{"compound": "Sn3Se2Te4", "space_group": "P-6m2", "method": "rVV10", "formation energy [eV/atom]": -0.05}
{"compound": "CaIn2GeCl6", "space_group": "R3", "method": "PET-OMAD-S (machine-learned potential)", "formation energy [eV/atom]": -1.27}
{"compound": "Mg3Zr4Al", "space_group": "P4/mmm", "method": "r²SCAN", "formation energy [eV/atom]": -0.04}
{"compound": "SrMgAg2Ga2", "space_group": "P-3m1", "method": "r²SCAN", "formation energy [eV/atom]": -0.33}